Computed values

| compound | symmetry | system | theory | volume [Å³ per atom] |
|---|---|---|---|---|
| Ba2LuPO6 | Fm-3m | (001) biaxial strain, ε = +1.6% | PBEsol | 12.7 |